Computed values

NiHf3S6 (P21/m), interstitial H by r²SCAN, against HSE06's band edges → depth of the donor charge transition level from the CBM 0.22 eV, energy separation between the deepest defect level and the nearest band edge 0.22 eV, acceptor CTL w.r.t. VBM 0.93 eV, formation energy of interstitial H⁺ with the Fermi level at the valence band maximum 0.78 eV